DFT results

compound; theory; remark; log10 doping limit (cm⁻³)
GaAs (dopant: Zn, doping density: 10^18.5/cm³, growth: 850 °C at anion share 0); VASP (PBEsol with hybrid band edges); in holes, at the solubility limit; 19.31
GaAs incorporating 50% GaP and 10^18.1 magnesium atoms per cm³, grown at 1000 °C with anion share 0.8 under a hydrogen pressure of 10^−2 bar and subsequently heat-treated at 500 °C; our DFT code (r²SCAN); in holes, at the solubility limit; 19.69
ZnTe (dopant: As, doping density: 10^17.8/cm³, growth: 1000 °C at anion share 0.2); our DFT code (r²SCAN); in holes, at the solubility limit; 20.50
SnS with 50% SnSe, doped with 10^19.1 cm⁻³ Na and 10^16.3 cm⁻³ Cl, grown at 625 °C with anion share 1; VASP (PBEsol with hybrid band edges); in holes, at the solubility limit; 20.38
GaSb, doped with 10^20.53 cm⁻³ Zn, grown at 700 °C with anion share 1; VASP (PBEsol with hybrid band edges); in holes, at the solubility limit; 20.49
Ga-doped Ge (10^20.6 cm⁻³) grown at 900 °C; HSE (25% exact exchange in Si, 33% in Ge) defect energies with mass action; in holes, at the solubility limit; 20.72
MoSe2 with 40% MoS2, doped with 10^20.7 cm⁻³ Ta, grown at 1100 °C with anion share 0.3 and 10^−4 bar of hydrogen, annealed at 675 °C; HSE06 defect energies in mass action; "hydrogen from H2 or its compound with the anion, whichever gives it the lower chemical potential; in holes, at the solubility limit"; 20.88
SnS (dopant: Na, doping density: 10^18.6/cm³, growth: 360 °C at anion share 1); VASP (PBEsol with hybrid band edges); in holes, at the solubility limit; 19.89